DFT results

compound & space group & system & theory & remark & result \\
\hline
BaPdAg2In4 & R-3m & (10-10)-oriented surface, 4.0 Å film & BLYP & doubtful: it includes the strain energy of another functional's geometry & specific surface energy 0.4 J m-2 \\
Ba2SrAu6 & P6/mmm & (10-10)-oriented surface, 21.4 Å film & HSE06 & - & density of states within about 0.2 eV of the Fermi energy 0.261 states/eV per atom \\
Mg2Zn2TeSe3 & Cm & - & PBEsol & - & volume per atom 26 A^3/atom \\
CaY2InN & P4/mmm & - & PBEsol & - & formation energy per atom -1.0 eV per atom \\
Ba2YPdO6 & Fm-3m & neutral Pd vacancy, 40-atom cell, from the pure elements & r2SCAN & - & defect formation energy 9.8 eV \\
MgY2S4 & Cmc21 & neutral fluorine interstitial (F_{i}), 42-atom cell, from the pure elements & r2SCAN & - & defect formation energy -1.9 eV \\
cubic TiH2 & - & (111)-oriented surface, 10.1 Å film & LDA & doubtful: the average over energy may be far from the value at the Fermi level itself, and can even change the other way & density of states within about 0.2 eV of the Fermi energy 0.741 states/eV per atom \\
CdSnAs2 & P-4m2 & neutral arsenic vacancy (VAs), 32-atom cell & r2SCAN & - & average outward movement of the atoms coordinating the defect site -0.066 Å; largest displacement of a host atom 0.404 Å \\
Pd2Sn & P-62m & lead dopant on a tin site (PbSn) (11-fold site), 11.1% Pb & HISS & doubtful & density of states within about 0.4 eV of the Fermi energy 0.226 states/eV per atom \\
TiRhCoIn & I-4m2 & nickel dopant on a cobalt site (NiCo), 1 in 8 & vdW-DF2 & doubtful: it includes the strain energy of another functional's geometry & energy of substitution 0.0 eV \\
CsRbPdSe2 & Imm2 & (010)-oriented surface, 11.4 Å film & HSE12 & - & E_vac − E_VBM 4.6 eV \\
Zr4Cu3AuAlGa3 & R3m & - & r2SCAN & - & density of states within about 0.4 eV of the Fermi energy 0.212 states/eV per atom; arithmetic mean of the Voigt and Reuss shear moduli 62.30 GPa; VRH Young's modulus 159.8 GPa; E_mix (ref. Zr4Au4AlGa3 and Zr4Cu4AlGa3, both P-43m) 11.01 meV/atom; Voigt-Reuss-Hill Poisson ratio ν_VRH 0.282; polycrystalline longitudinal sound velocity 5.264 km s⁻¹ \\
LuVO4 & C2/c & platinum dopant on a lutetium site (Pt_{Lu}), 1 in 4 & r²SCAN+D3(BJ)-ATM & - & calculated gap between the highest occupied and lowest unoccupied levels 0.852 eV \\
Mg2Pd3Sb & - & (11-20) film, about 9 Å thick (on the ordered crystal's own axes), with Ca for the outermost Mg & vdW-DF2 & - & workfunction 3.3 eV \\
In2BSb3 & I-4m2 & (100)-oriented surface, 6.4 Å film & HSEsol & doubtful & workfunction 4.7 eV \\
MgP2 & Pna21 & neutral phosphorus vacancy (VP) (site 2 of 2), 48-atom cell, Mg-rich & r2SCAN & - & defect formation energy 1.8 eV \\